Computed values

PET-OMat-S (machine-learned potential) gives Ti7Nb2 [P-6m2] (-0.8% uniaxial strain along [0001]) an atomic volume of 17.4 Å3/atom.

PBE gives NbVN2 [P3m1] (uniaxial [1-100] strain of +1%) an atomic volume of 12.0 Å3/atom.

PBEsol gives CoNiF4 [P2_1/c] (uniaxial [010] strain of -1.5%) an atomic volume of 11.0 Å3/atom.

PET-OMat-S (machine-learned potential) gives BiLaO3 [R3c] an atomic volume of 17.5 Å3/atom.

PBEsol gives Ag2Li4BiSb [P4/nmm] (+0.5% uniaxial strain along [100]) an atomic volume of 17.8 Å3/atom.

PET-OMat-S (machine-learned potential) predicts that orthorhombic MgSiN2 has an atomic volume of 10.9 Å3/atom.

MACE-MPA-0 (machine-learned potential) predicts that VTaCSi [R3m] (under biaxial strain of +2.4% in the (0001) plane) has an atomic volume of 13.3 Å3/atom.

GFN1-xTB (tight binding) gives Ga3InN4 [P3m1] an atomic volume of 13.9 Å3/atom.

GFN1-xTB (tight binding) gives GaAl2P3 [P3m1] (-1% biaxial strain in the (11-20) plane) an atomic volume of 21.5 Å3/atom.

PBE predicts that In2GaAlO6 [P-6m2] has an atomic volume of 11.8 Å3/atom.

EAM (force field) gives Ag2CoAl [P4/mmm] (at 4 GPa) an atomic volume of 15.1 Å3/atom.

r2SCAN gives V2CN [P4/mmm] an atomic volume of 8.8 Å3/atom.